{"formula": "GaN", "case": "manganese–silicon defect pair (Mn_Ga–Si_Ga), +1 charge state, spin-2, near-Cs symmetry", "xc": "DD-PBE0 on HSE06 geometries", "net spin on all the Ga atoms [electrons]": 0.10, "net spin on all the Mn atoms [electrons]": 3.78, "net spin on all the N atoms [electrons]": 0.11, "net spin on all the Si atoms [electrons]": 0.01}
{"formula": "GaP", "case": "magnesium–hydrogen defect pair (Mg_Ga–H_i), net charge -1, electron spin 1/2, roughly Cs local symmetry", "xc": "HSE06", "remark": "this charge is never the stable one", "net spin on all the Ga atoms [electrons]": 0.37, "net spin on all the H atoms [electrons]": 0.21, "net spin on all the Mg atoms [electrons]": 0.04, "net spin on all the P atoms [electrons]": 0.38}
{"formula": "MgO", "case": "gallium–lithium defect pair (Ga_Mg–Li_Mg), net charge +1, electron spin 1/2, roughly Cs local symmetry", "xc": "PBEsol on HSE06 geometries", "remark": "HSE06, which gave the structure, may spread the hole too far", "net spin on all the Ga atoms [electrons]": 0.00, "net spin on all the Li atoms [electrons]": 0.00, "net spin on all the Mg atoms [electrons]": -0.02, "net spin on all the O atoms [electrons]": 1.02}
{"formula": "beta-Ga2O3", "sg": "C2/m", "case": "lithium–vacancy defect pair (Li_Ga–V_O), defect charge +1, electron spin 1/2, Ga site with 4 Ga–O bonds averaging 1.84 Å and O site with 3 O–Ga bonds averaging 1.91 Å, symmetry approx. C1", "xc": "r2SCAN on HSE06 geometries", "net spin on all the Ga atoms [electrons]": -0.02, "net spin on all the Li atoms [electrons]": 0.00, "net spin on all the O atoms [electrons]": 1.03}